Computed values

When Mg(i) in zinc-blende BP (defects of charge +2, ignoring scattering from mobile carriers) is calculated with HSE06 (partly with r2SCAN force constants) + T-matrix and Boltzmann transport (remark: the same calculation in r2SCAN missed its lab check on dopants that give free carriers; from a small supercell, whose images affect the defect strongly), the n_defect for a 10% reduction in κ_L at room temperature is 6.2e+18 cm^-3 and the n_defect for a 50% reduction in κ_L at room temperature is 9.4e+19 cm^-3.